When Mg7CrS8 (I4/mmm) (temperature: 300) is calculated with Boltzmann equation in the hybrid HSE06 (remark: without scattering by spins, k-mesh untested), the κl,avg (HSE06, T = 300 K) is 7.9 W/m·K, the lowest principal lattice thermal conductivity (LTC) at 300 K from an HSE06 phonon BTE calculation is 7.01 W/m·K and the ratio of maximum to minimum directional lattice thermal conductivity at 300 K from the Boltzmann transport equation with HSE06 is 1.19.

When chalcopyrite ZnGeN₂ (temperature: 300) is calculated with Boltzmann equation in the hybrid HSE06, the κl,avg (HSE06, T = 300 K) is 65.4 W/m·K, the lowest principal lattice thermal conductivity (LTC) at 300 K from an HSE06 phonon BTE calculation is 62.81 W/m·K, the ratio of maximum to minimum directional lattice thermal conductivity at 300 K from the Boltzmann transport equation with HSE06 is 1.12, the mean ratio of phonon linewidth to phonon frequency at 300 K from the Boltzmann equation with HSE06 force constants is 0.64 % and the relative coherence contribution to the lattice thermal conductivity at 300 K (BTE, HSE06) is 0.46 %.

When IrBO3 (R-3c) (temperature: 300) is calculated with Boltzmann equation in the hybrid HSE06, the κl,avg (HSE06, T = 300 K) is 84.5 W/m·K, the lowest principal lattice thermal conductivity (LTC) at 300 K from an HSE06 phonon BTE calculation is 77.71 W/m·K, the ratio of maximum to minimum directional lattice thermal conductivity at 300 K from the Boltzmann transport equation with HSE06 is 1.13, the mean ratio of phonon linewidth to phonon frequency at 300 K from the Boltzmann equation with HSE06 force constants is 0.48 % and the relative coherence contribution to the lattice thermal conductivity at 300 K (BTE, HSE06) is 0.35 %.